Computed values

LaY5As6 (C2/m), (010) surface, 18.5 Å film
functional: PBEsol
electron work function: 4.0 eV

(010)-oriented orthorhombic TaNbNi surface (Fddd), 8.4 Å thick film
functional: PBEsol
electron work function: 4.3 eV

(001)-oriented tetragonal NbMo2 surface (I4/mmm), 9.5 Å thick film
functional: HSE06
electron work function: 3.8 eV

(010)-oriented orthorhombic ZrCuGa surface (Pnma), 6.2 Å thick film
functional: r2SCAN
electron work function: 4.4 eV

Ti4SiBi2 (I4/mcm), (101) surface, 8.9 Å film
functional: HSEsol
electron work function: 3.8 eV

(100)-oriented tetragonal CaRu2C2 surface (I4/mmm), 5.7 Å thick film
functional: HSE06
electron work function: 4.4 eV

trigonal Te (tellurium) (P3121), (0001) surface plane, 7.9 Å thick film
functional: LDA
electron work function: 4.7 eV
observed: Te (P3121): work function = 4.7 eV (contact potential)

(110)-oriented monoclinic Ti4Ta4W3 surface (C2/m), 4.5 Å thick film
functional: GAM
electron work function: 4.2 eV

(10-10)-oriented hexagonal Sc2Zn3Al surface (P63/mmc), 4.5 Å thick film
functional: r2SCAN
electron work function: 3.6 eV

MgPt2In, (100)-oriented film, t_film ≈ 8 Å, surface ∥ parent {110}_tet, Al replacing the outermost In
functional: MS-PBEl
electron work function: 4.3 eV

YbRu2Si2 (I4/mmm), (100) surface, 4.1 Å film
functional: r²SCAN+rVV10
electron work function: 4.3 eV

(010)-oriented orthorhombic CoNi2Te2 surface (Ibam), 20.7 Å thick film
functional: r²SCAN+rVV10
electron work function: 4.4 eV

(110)-oriented cubic ScAuAgGa surface (F-43m), 9.2 Å thick film
functional: LDA
electron work function: 4.3 eV

LaRuNAs (P4/nmm), (100) surface, 6.1 Å film
functional: r²SCAN+SOC
electron work function: 3.4 eV

(100)-oriented tetragonal LaGaAl3 surface (I4mm), 4.3 Å thick film
functional: HSE06
electron work function: 4.1 eV

Ta4Mo, (100) film, about 11 Å thick ({210} on the underlying cubic axes)
functional: r2SCAN
electron work function: 4.0 eV